| crystal | symmetry | system | method | remark | result |
|---|---|---|---|---|---|
| bare Ge(111)-(2×2) surface with adatoms | - | reaction In(CH3)3(g) → In(CH3)2* + CH3* (dissociative adsorption; In(CH3)2 goes to the Ge rest atom and CH3 to the Ge adatom) at an adatom and the nearest rest atom (bare Ge and bare Ge), 1.66 nm² cell | RPBE//r2SCAN+rVV10 | r2SCAN+rVV10 missed its lab check on barriers | energy barrier measured from the adsorbed state 0.23 eV; apparent barrier referenced to separated reactants 0.24 eV; energy barrier of the reverse step 0.97 eV |
| pristine Cr2O3(01-12) surface | - | top Cr atom (originally bonded to 5 O) carrying 1 CH3COO (the surface has 1 H on its O atoms), 1.32 nm² cell | r2SCAN+rVV10 | - | Cr Bader charge 1.86 e; combined Bader charge of the ligands -0.69 e; Δz(Cr), outward positive 0.10 Å; shortest Cr–surface bond length 1.91 Å; number of remaining Cr–surface bonds 5 |
| dangling bond of Si3≡Si• type near the Si(001)/HfO2 interface | - | 0.6 Å into the Si from interface 1, the upper (001) face of Si against HfO2, total charge 0, reaction: Si• + HCl → Si-Cl + H | DFT-r2SCAN | one path at one site in one model; the bonds that change differ from those named; not checked against measurements | E(separated products) − E(separated reactants) 1.42 eV |
| zinc-blende GaSb | F-43m | Cr on Ga's site, net spin 3 μB at charge 0 and 4 μB at charge -1 | HISS | may be a broken-symmetry spin state | offset ΔQ of the potential energy curve minima for charge states 0 and -1 3.48 amu^½ Å; maximum atomic displacement between charge states 0 and -1 0.13 Å |
| initially adsorbate-free Al(110) slab with O added at an areal density of 2.2 nm⁻² | - | recoil ejection of Al from the surface, kick along the outward normal to the Al atom, which has 6 Al-Al and 2 Al-O bonds to the surface and lies 1.29 Å below the highest atom, 0.90 nm² cell at 0 K, one trajectory after a recoil of 8.335 eV | r2SCAN molecular dynamics | - | potential energy change ΔV at 7.16 fs along the trajectory 1.36 eV; potential energy change ΔV at 15.94 fs along the trajectory 1.37 eV; potential energy change ΔV at 24.91 fs along the trajectory 1.42 eV; potential energy change ΔV at 36.33 fs along the trajectory 3.75 eV; potential energy change ΔV at 48.25 fs along the trajectory 4.21 eV; potential energy change ΔV at 58.51 fs along the trajectory 3.29 eV |
| SnCu3 | Pmmn | cleavage along the (100) plane, D0a structure, axes b < c < a, cut between atomic planes 1.35 Å apart, with Cu and Sn outermost on one side and Cu on the other | DFT-r2SCAN | - | tensile stress across the cleavage plane when rigidly opened by 1.4 Å 10.2 GPa; tensile stress across the cleavage plane when rigidly opened by 1.9 Å 6.06 GPa; tensile stress across the cleavage plane when rigidly opened by 2.6 Å 2.29 GPa; tensile stress across the cleavage plane when rigidly opened by 3.6 Å 0.64 GPa |
| thermal (plasma-free) ALD of Ru on Ru(10-11), Ru(chd)(CO)3 + O2 chemistry | - | doses: 10 Pa for 2 s then 100 Pa for 10 s, with 5 s purges, chd: 1,3-cyclohexadiene | a mean-field microkinetic model on optB88-vdW//rev-vdW-DF2 (worse than guessing on published processes) | this model missed its lab check; the precursor already loosens a ligand as it lands; the model has no sink for the precursor's carbon, so any that stays limits growth; saturation is unsure, as dense layers rebuild the surface; unlimited, CVD-like growth from an endless supply of gas | net growth per cycle (GPC) of Ru at 200 °C 2900 atoms/nm² |
| the reaction RuCl4* → RuCl3* + Cl* on Ru/Si-terminated CsCl-type RuSi(110) precovered with 4.1 N(CH3)2 per nm² | - | 0.97 nm² cell | rev-vdW-DF2 | this method missed its lab check on clean surfaces' barriers; the surface itself rearranges; the layer rearranges into a higher form than its reference, and a lower one may exist; an adsorbed state may be short-lived; the saddle has no imaginary mode on a rigid slab | intrinsic activation energy of the surface step, from the adsorbed reactant 0.44 eV |